MACE-MPA-0 (machine-learned potential) predicts that Nb2Pt (C2/m, #12) has a volume of 17 Å³/atom.
TM gives Rh2Pt (P-3m1, #164) a volume of 14 Å³/atom.
r2SCAN+SOC gives Pt3Au (Pmmm, #47) a volume of 16 Å³/atom.
r2SCAN predicts that Ca2Pd2Sn3Ge (Cm) has a volume of 22 Å³/atom.
MACE-MPA-0 (machine-learned potential) gives Ag2In3 (C2/m, #12) a volume of 23 Å³/atom.
SevenNet-0 (machine-learned potential) gives Na3AgTe4O14 (C2/m) a volume of 13 Å³/atom.
PBEsol predicts that Fe9Se2S6 (I4/mmm) has a volume of 14 Å³/atom.
PBEsol gives Cu3SbTe4 (I-42m, #121) a volume of 27 Å³/atom.
PBEsol gives Ca3SnPb2Hg3O6Cl6 (Cm, #8) a volume of 20 Å³/atom.
r2SCAN+rVV10 predicts that CrSb3Se4S4 (C2/m, #12) has a volume of 24 Å³/atom.
SevenNet-l3i5 (machine-learned potential) predicts that Hf3GaO (Cmcm, #63) has a volume of 17 Å³/atom.
PBEsol predicts that Zr2Ir3In2 (Cm) has a volume of 19 Å³/atom.